interstitial O at the (10-12) twin boundary in WC-type TaN, one solute atom per 0.69 nm² by RPBE (remark: not checked against measurements) => solute-induced change in the work of separation per solute atom in the Rice-Wang model, lowest-energy site on either fracture surface (negative = embrittling) -2.64 eV
the aqueous cleavage of the Si-O bond of Si(OH)3-OSi(OH)3 (a cluster model of SiO2) by F⁻, no further explicit waters, etchant at 1 mol/L, associative path by PBE0-D3(BJ)/SMD//B3LYP-D4 (remark: this method missed its lab check; with so few waters the separated reactants lie too high, so the etchant seems too reactive) => relative Gibbs energy of the pre-reactive complex (25 °C, separated reactants as zero) -71.2 kJ mol⁻¹, G_rel of the 1st TS (forming Si–F bond, 25 °C, zero at separated reactants) -38.9 kJ mol⁻¹, Gibbs free energy of the intermediate (adduct) relative to the separated reactants at 25 °C -59.8 kJ mol⁻¹, ΔG‡(TS2) with respect to the separated reactants for Si–O bond scission at 25 °C -23.4 kJ mol⁻¹, G(product complex) − G(separated reactants) at 25 °C -41.5 kJ mol⁻¹
bare ruthenium(0001), reaction Hf(OiPr)4 → C12H27HfO4* + H* (by C-H scission; Hf(OiPr)4 = tetraisopropoxohafnium) at a full inhibitor layer of butanethiol (bound by BuSH → C4H9S* + ½ H2; 5.7 per nm²), less one molecule per cell,, lateral cell area: 1.57 nm² by r2SCAN+rVV10 (remark: an unconfirmed saddle) => reacting C···H separation at the transition state 1.64 Å, reacting H···Ru separation at the transition state 2.31 Å, reacting C···Ru separation at the transition state 2.34 Å
dissociation step cyclo[CH₂CHCHCHCHCH]_ads → C₆H₆_ads + H_ads on the Ni(111) slab by harmonic transition-state theory on optB88-vdW//rev-vdW-DF2 (remark: the same calculation in rev-vdW-DF2 missed its lab check on barriers) => log₁₀ of the forward rate constant k_f (s⁻¹) at 200 °C 9.5, log₁₀ of the forward rate constant k_f (s⁻¹) at 300 °C 10.1, log₁₀ of the forward rate constant k_f (s⁻¹) at 400 °C 10.6, log10 of the reverse rate constant in s⁻¹ at 300 °C, per site at unit coverages 3.6